Simulation summary

According to PET-MAD-S 1.6 (machine-learned potential), ScHfN2 (R-3m) has an arithmetic mean of the Voigt and Reuss shear moduli of 164.2 GPa, an aggregate Young's modulus Y (VRH) of 394.8 GPa, an elastic stiffness coefficient c11 of 434.4 GPa, an elastic stiffness coefficient c12 of 106.1 GPa, an elastic stiffness coefficient c13 of 122.5 GPa and an elastic stiffness coefficient c33 of 418.1 GPa. According to EAM (force field), orthorhombic MoAu3 (Pmmn) has an arithmetic mean of the Voigt and Reuss shear moduli of 28.73 GPa, an aggregate Young's modulus Y (VRH) of 81.17 GPa, a ν (Hill average) of 0.412, a longitudinal sound speed in the polycrystalline material of 3.421 km s⁻¹, a polycrystalline transverse sound velocity of 1.320 km s⁻¹ and a θD from elastic constants of 172.3 K. At the BLYP level, orthorhombic Cu2CdSnSe2S2 (Fmm2) shows an arithmetic mean of the Voigt and Reuss shear moduli of 20.18 GPa, an aggregate Young's modulus Y (VRH) of 53.02 GPa, a maximum zone-centre phonon frequency ω_max of the modelled cell of 264.9 1/cm, an excess enthalpy over a mechanical mixture of I-42m Cu2CdSnSe4 and I-42m Cu2CdSnS4 of 5.133 meV atom⁻¹, a ν (Hill average) of 0.314 and a longitudinal sound speed in the polycrystalline material of 3.974 km s⁻¹. At the PET-OMAD-S (machine-learned potential) level, orthorhombic Cu3TiS2Te2 (Cmm2) shows an arithmetic mean of the Voigt and Reuss shear moduli of 17.09 GPa, an aggregate Young's modulus Y (VRH) of 44.08 GPa, a ν (Hill average) of 0.290, a longitudinal sound speed in the polycrystalline material of 3.298 km s⁻¹, a polycrystalline transverse sound velocity of 1.794 km s⁻¹ and a θD from elastic constants of 213.3 K. According to GGA-PBEsol, CsRb2YI6 (R3) has an arithmetic mean of the Voigt and Reuss shear moduli of 2.66 GPa, an aggregate Young's modulus Y (VRH) of 7.28 GPa, an elastic stiffness coefficient c11 of 15.31 GPa, an elastic stiffness coefficient c12 of 10.59 GPa and an elastic stiffness coefficient c13 of 7.52 GPa. At the SevenNet-l3i5 (machine-learned potential) level, tetragonal BaCdCu2Zn (I-4m2) shows an arithmetic mean of the Voigt and Reuss shear moduli of 13.27 GPa, an aggregate Young's modulus Y (VRH) of 36.25 GPa, an elastic stiffness coefficient c11 of 57.91 GPa, an elastic stiffness coefficient c12 of 34.03 GPa, an elastic stiffness coefficient c13 of 41.45 GPa and an elastic stiffness coefficient c33 of 56.25 GPa. At the PET-MAD-S 1.6 (machine-learned potential) level, Cu6SnWSeS7 (R3m) shows an arithmetic mean of the Voigt and Reuss shear moduli of 23.25 GPa, an aggregate Young's modulus Y (VRH) of 61.55 GPa, a maximum zone-centre phonon frequency ω_max of the modelled cell of 433.1 1/cm, an excess enthalpy over a mechanical mixture of F-43m Cu6SnWSe8 and F-43m Cu6SnWS8 of 1.331 meV atom⁻¹, a ν (Hill average) of 0.324 and a longitudinal sound speed in the polycrystalline material of 4.192 km s⁻¹. According to PET-MAD-S 1.6 (machine-learned potential), rhombohedral ordered BaSr0.5Ca0.5BiBr (R3m) has an arithmetic mean of the Voigt and Reuss shear moduli of 12.61 GPa, an aggregate Young's modulus Y (VRH) of 32.57 GPa, a maximum zone-centre phonon frequency ω_max of the modelled cell of 155.9 1/cm, an excess enthalpy over a mechanical mixture of R-3m BaCaBiBr and R-3m BaSrBiBr of 4.664 meV atom⁻¹, a ν (Hill average) of 0.291 and a longitudinal sound speed in the polycrystalline material of 2.941 km s⁻¹.